First-principles data

crystal, case, functional, remark, result
a Si dangling bond (backed by three Si) with added SH near the interface of nitrided SiO2 on Si(001), 1.4 Å into the Si from interface 1, r2SCAN meta-GGA, "one site in one model; the site was built around H, so may be tight; a lower structure may be missing; its depth differs with its charge; not checked against measurements", "free-radical SH binding energy (positive for binding), total charge 0 unchanged 2.99 eV; binding energy (positive if bound) relative to a free SH radical, Fermi level at the VBM of Si 2.99 eV; ΔEb (positive if bound) vs. free •SH, EF = (E_VBM + E_CBM)/2 of Si 2.99 eV; binding energy (positive if bound) relative to a free SH radical, Fermi level at the CBM of Si 2.80 eV"
Ga dangling bond (backed by three N) with added SH near the interface of Al2O3 on Al0.25Ga0.75N(0001), "0.8 Å inside Al0.25Ga0.75N from interface 1, Al2O3/Al0.25Ga0.75N on the (0001) Ga face", r2SCAN meta-GGA, "one site in one model; the site was built around H, so may be tight; a lower structure may be missing; its depth differs with its charge; not checked against measurements", "free-radical SH binding energy (positive for binding), total charge 0 unchanged 1.81 eV; energy to remove the bound SH as a free radical, with EF at mid-gap of Al0.25Ga0.75N 0.95 eV; binding energy (positive if bound) relative to a free SH radical, Fermi level at the CBM of Al0.25Ga0.75N 1.73 eV"